## Ge(110):H (1 H per top Ge), etch step (*Ge)(*GeH)2Ge(OH) + HF(g) → (*GeH)2GeF(OH) + *GeH (HF breaking the Ge-Ge back bond), 1.36 nm² cell
r2SCAN+rVV10 results
d(Ge–F) of the new bond in the product: 1.77 Å
d(Ge–H) of the new bond in the product: 1.54 Å